Simulation summary

r²SCAN+rVV10 predicts that BiMnRb (P4/nmm) has a mean electron effective mass of 0.15 m_e.
r²SCAN+U gives Cr<sub>2</sub>Ba<sub>2</sub>KF<sub>11</sub> (I4/mmm) a mean electron effective mass of 5.10 m_e.
DFT-r2SCAN gives YMgO(BO3) (Pnma) a mean electron effective mass of 0.59 m_e.
DFT-r2SCAN gives orthorhombic Rb<sub>4</sub>LiPu<sub>3</sub>O<sub>12</sub> (Fmm2) a mean electron effective mass of 4.50 m_e.
DFT-r2SCAN gives BaPoB<sub>2</sub>O<sub>6</sub> (R-3) a mean electron effective mass of 0.84 m_e.
r²SCAN+U predicts that VYO<sub>3</sub> (P6<sub>3</sub>cm) has a mean electron effective mass of 2.50 m_e.
DFT-r2SCAN predicts that PtCs<sub>4</sub>Te (P4/mmm) has a mean electron effective mass of 0.46 m_e.
r²SCAN+U gives Ra<sub>2</sub>MnO<sub>6</sub>H<sub>6</sub> (P2<sub>1</sub>/c) a mean electron effective mass of 0.38 m_e.
r²SCAN+rVV10 predicts that C<sub>12</sub>H<sub>24</sub>N<sub>3</sub>O<sub>12</sub>Tb (R3) has a mean electron effective mass of 10.00 m_e.
r²SCAN+rVV10 gives ZrSc<sub>2</sub>Cs<sub>2</sub>Te<sub>6</sub> (C2/m) a mean electron effective mass of 0.68 m_e.
DFT-r2SCAN predicts that Ge7Si9 (Pm) has a mean electron effective mass of 0.41 m_e.
r²SCAN+rVV10 gives tetragonal F4RaSn (P4/nmm, no. 129) a mean electron effective mass of 0.66 m_e.
r²SCAN+rVV10 predicts that Mg<sub>2</sub>Cd<sub>2</sub>O<sub>5</sub>H<sub>2</sub> (P-3m1) has a mean electron effective mass of 0.37 m_e.
DFT-r2SCAN gives InLi<sub>3</sub>As<sub>2</sub> (Ibam) a mean electron effective mass of 0.33 m_e.
DFT-r2SCAN predicts that ZnCuTl<sub>2</sub>F<sub>6</sub> (I4/mmm) has a mean electron effective mass of 25.00 m_e.
DFT-r2SCAN predicts that Ce<sub>2</sub>N<sub>2</sub>Te (I4/mmm) has a mean electron effective mass of 13.00 m_e.